DFT results

[MnCl2(H2O)4]⁺(aq), OC-6 geometry, quintet by B3LYP-D4/C-PCM with no outer waters → Mn-Cl distance 2.241 angstrom, shortest bond distance between manganese and an aqua ligand 2.133 angstrom, maximum Mn–O distance to coordinated water 2.141 angstrom
aqueous [MnCl2(OH)(H2O)]⁻ ion, tetrahedral, sextet by B3LYP-D4/C-PCM with no outer waters → Mn-Cl distance 2.385 angstrom, Mn–O(hydroxide) bond distance 1.982 angstrom, length of the Mn–O(aqua) bond 2.217 angstrom
[MnCl3(OH)]²⁻ in aqueous solution, tetrahedral, sextet by B3LYP-D4/C-PCM with no outer waters → Mn-Cl distance 2.422 angstrom, Mn–O(hydroxide) bond distance 2.009 angstrom